Simulation summary

Sm<sub>2</sub>Ta<sub>2</sub>O<sub>7</sub>Cl<sub>2</sub> (C2/m)
functional: the study of doping limits (r2SCAN, against HSE06's band edges)
E<sub>C</sub> − E<sub>F</sub> at the n-type doping limit: -0.33 eV
p-type doping limit above the VBM: 1.13 eV

Cu<sub>2</sub>ZnSiO<sub>4</sub> (Pc)
functional: r2SCAN
E<sub>form</sub>: -1.60 eV atom⁻¹

Ta<sub>2</sub>BS (P6<sub>3</sub>/mmc)
functional: r2SCAN
shear modulus: 128 GPa
E-modulus: 318 GPa

Cu<sub>16</sub>Cd<sub>7</sub>ZnSi<sub>8</sub>S<sub>32</sub> (Cm)
functional: HSE06
volume: 19.3 A^3/atom

LiCd<sub>2</sub>InS<sub>4</sub> (Pmn2<sub>1</sub>)
functional: r2SCAN
shear modulus: 17 GPa
E-modulus: 46 GPa

ZrTiS<sub>6</sub> (Pm)
functional: r2SCAN+rVV10
calculated electronic band gap: 0.87 eV

CdAlSbSe (R3m), (11-20) slab
functional: r2SCAN+rVV10
surface formation energy: 0.58 J/m^2

CsCrV<sub>2</sub>O<sub>7</sub> (P2/c)
functional: r2SCAN+U
bulk elastic modulus: 69 GPa

LaIr (P63/mmc)
functional: r2SCAN
net magnetic moment μ: 0.00 Bohr magnetons per atom

α-Mg<sub>2</sub>C<sub>3</sub>, Se<sub>i</sub>
functional: r2SCAN, against HSE06's band edges
acceptor transition level relative to the valence band maximum: 2.04 eV
depth ΔE of the deepest defect level from the closer of E<sub>c</sub> and E<sub>v</sub>: 0.38 eV

MnCoP (Pnma), (210) slab
functional: r2SCAN
surface formation energy: 1.63 J/m^2

La<sub>3</sub>Co<sub>4</sub>Si<sub>4</sub> (Immm)
functional: r2SCAN
max. atomic moment: 1.15 Bohr magnetons
μ<sub>0M</sub>: 0.00 T
absolute DOS spin polarization at E<sub>F</sub>: 0.00 %

Zr2Fe3Ge (P63/mmc)
functional: PBEsol
E<sub>form</sub>: -0.50 eV atom⁻¹

LaAuTe<sub>2</sub> (Pbcm)
functional: r2SCAN
bulk elastic modulus: 44 GPa

calcium ferrite-type SrIn<sub>2</sub>O<sub>4</sub>, gap: HSE06, wavelength: 589, thickness: 500
functional: r2SCAN with independent particles and HSE06's gap, where absorption reaches 1 per μm
remark: by direct transitions alone, 0.31 eV above the indirect gap
E(α = 1 μm⁻¹): 3.78 eV

ZrRhGe (Pnma), (210) surface
functional: r2SCAN
remark: on (210), with the saddle 0.43 eV below the gas
dissociative adsorption barrier of gas-phase H<sub>2</sub>O (r2SCAN): 0.00 eV

Y<sub>7</sub>V<sub>8</sub>AsO<sub>32</sub> (I-4), (103) slab
functional: r2SCAN
surface formation energy: 0.90 J/m^2

ZrTiMo (Imma), (211) surface
functional: r2SCAN
surface formation energy: 2.14 J/m^2

Ta<sub>6</sub>W<sub>3</sub>Mo (P2<sub>1</sub>/m)
functional: r2SCAN
shear modulus: 64 GPa
E-modulus: 176 GPa

As<sub>2</sub>Te<sub>2</sub>S (R-3m), As<sub>i</sub>
functional: the study of a defect (r2SCAN+rVV10, against HSE06's band edges)
formation energy of the defect with the Fermi level at mid-gap, under growth conditions that favour it: 1.24 eV
interstitial E<sub>f</sub> at E<sub>F</sub> = E<sub>g</sub>/2 (elemental chemical potential): 1.23 eV

Ga<sub>9</sub>As<sub>8</sub>N (P1)
functional: r2SCAN
volume: 21.1 A^3/atom

Cd5TeSe4 (P3m1)
functional: r2SCAN+rVV10
volume: 29.6 A^3/atom

ZnWN<sub>2</sub> (P6<sub>3</sub>/mmc)
functional: r2SCAN
bulk elastic modulus: 289 GPa

LaNi4Ge (Cmmm)
functional: r2SCAN
mean E<sub>vac</sub> for a set of vacancies: 0.94 eV